Q: What does DFT (PBE) give for the point defect Sb(S) in a sheet of B6C3SeS2 (1 out of 6) (remark: doubtful: the moment doesn't fit the electron count, so bands are partly filled on this k-mesh)?
A: The net spin moment of the cell is 0.555 μB and the largest spin moment on one atom is 0.086 μB.

Task: estimate the PBE+D3(BJ) result for the neutral point defect V(Cd) (site 2 of 2) in trigonal Zn3Cd2MgO6 [P3m1, No. 156] (36-atom supercell) (remark: doubtful: the moment doesn't fit the electron count, so bands are partly filled on this k-mesh).
Answer: net spin moment of the cell 0.788 μB and largest spin moment on one atom 0.115 μB

Q: What does DFT-LDA give for the neutral point defect P(i) in tetragonal Sn2PbZn3P6 [P-4m2, No. 115] (24-atom supercell) (remark: doubtful)?
A: The net spin moment of the cell is 0.000 μB and the largest spin moment on one atom is 0.000 μB.

Q: What does DFT (PBE) give for the point defect P(Si) (site 3 of 3) in moissanite-6H (SiC) (x_P = 4.17%) (remark: doubtful)?
A: The net spin moment of the cell is 0.315 μB and the largest spin moment on one atom is 0.011 μB.

Q: What does LDA+U give for the point defect Si(Al) in monoclinic AlNiF5 [C2/m, No. 12] (1 out of 4)?
A: The net spin moment of the cell is 1 μB and the largest spin moment on one atom is 1.868 μB.

Q: What does PW91 give for the point defect Pb(In) (site 1 of 4) in monoclinic Al3In5P7As [Cm, No. 8] (x_Pb = 20%) (remark: doubtful)?
A: The net spin moment of the cell is 0.251 μB and the largest spin moment on one atom is 0.029 μB.

Q: What does DFT (PBE) give for the point defect As(Se) in a sheet of GaSe (x_As = 5.56%)?
A: The net spin moment of the cell is 1 μB and the largest spin moment on one atom is 0.156 μB.

Task: estimate the DFT (PBE) result for the point defect N(O) (site 2 of 2) in hexagonal SiO2 [P6322, No. 182] (1 out of 24).
Answer: net spin moment of the cell 1 μB and largest spin moment on one atom 0.475 μB

Q: What does DFT (PBE) give for the point defect Hg(Al) (site 2 of 3) in trigonal Al3GaIn2N6 [P3m1, No. 156] (1 out of 9) (remark: doubtful: the moment doesn't fit the electron count, so bands are partly filled on this k-mesh)?
A: The net spin moment of the cell is 0.525 μB and the largest spin moment on one atom is 0.072 μB.

Task: estimate the DFT (r2SCAN) result for the neutral point defect V(Mn) in tetragonal NiFeMn [I4mm, No. 107] (54-atom supercell) (remark: doubtful).
Answer: net spin moment of the cell 4.293 μB

Q: What does DFT-LDA give for the point defect Sb(Se) (site 2 of 3) in trigonal Ga3InTeSe3 [P3m1, No. 156] (1 out of 12) (remark: doubtful)?
A: The net spin moment of the cell is 0.333 μB and the largest spin moment on one atom is 0.071 μB.

Q: What does RPBE give for the point defect Bi(Ti) (site 2 of 2) in rhombohedral Ti2SrBaO6 [R3m, No. 160] (x_Bi = 12.5%) (remark: doubtful)?
A: The net spin moment of the cell is 0.407 μB and the largest spin moment on one atom is 0.082 μB.

Q: What does DFT (PBE) give for a neutral W vacancy in WSSe [P-3m1] (24-atom cell) (remark: doubtful)?
A: The net spin moment of the cell is 0.000 μB.

Task: estimate the DFT (PBEsol) result for the neutral point defect V(N) (site 7 of 8) in monoclinic SiGe5N8 [Pm, No. 6] (28-atom supercell) (remark: doubtful).
Answer: net spin moment of the cell 0.168 μB and largest spin moment on one atom 0.036 μB

Q: What does DFT (PBE) give for a neutral P vacancy in AlP [Imm2] (under -1% of biaxial strain in the (110) plane, 32-atom cell)?
A: The net spin moment of the cell is 0.998 μB and the largest spin moment on one atom is 0.321 μB.

Task: estimate the DFT (r2SCAN) result for the point defect Cd(Al) in wurtzite AlN (1 out of 18).
Answer: net spin moment of the cell 0.999 μB and largest spin moment on one atom 0.157 μB

Q: What does DFT (PBEsol) give for the point defect Pb(Ga) in rhombohedral Al3GaO6 [R-3, No. 148] (1 out of 4)?
A: The net spin moment of the cell is 0.926 μB and the largest spin moment on one atom is 0.236 μB.

Q: What does DFT (r2SCAN) give for the point defect O(F) in alpha-quartz BeF2 [P3121, No. 152] (1 out of 18)?
A: The net spin moment of the cell is 1 μB and the largest spin moment on one atom is 0.747 μB.

Q: What does DFT (PBEsol) give for N substituting for O (site 7 of 9) in LaYO3 [P3m1] (11.1% N) (remark: doubtful: the moment doesn't fit the electron count, so bands are partly filled on this k-mesh)?
A: The net spin moment of the cell is 0.510 μB and the largest spin moment on one atom is 0.326 μB.

Task: estimate the DFT (PBE) result for the neutral point defect Co(Si) in FeSi-type CoSi (32-atom supercell) (remark: doubtful: the moment doesn't fit the electron count, so bands are partly filled on this k-mesh).
Answer: net spin moment of the cell 4.405 μB and largest spin moment on one atom 1.726 μB

Task: estimate the PBE+D3(BJ) result for a neutral I vacancy (site 1 of 2) in β-BiI [C2/m] (24-atom cell) (remark: doubtful).
Answer: net spin moment of the cell 0.498 μB and largest spin moment on one atom 0.074 μB

Task: estimate the DFT (PBEsol) result for a neutral O vacancy (next to 1 Co, 1 Ge and 2 Mg) in MgCoGeO4 [Imma] (28-atom cell).
Answer: net spin moment of the cell 0.000 μB and largest spin moment on one atom 2.325 μB

Task: estimate the DFT-LDA result for the point defect Se(Br) in orthorhombic Li4Cl3Br [Cmmm, No. 65] (1 out of 4) (remark: doubtful).
Answer: net spin moment of the cell 0.333 μB and largest spin moment on one atom 0.207 μB

Task: estimate the DFT-LDA result for the point defect In(Si) in orthorhombic CdNa2SiO4 [C2221, No. 20] (1 out of 4).
Answer: net spin moment of the cell 1 μB and largest spin moment on one atom 0.106 μB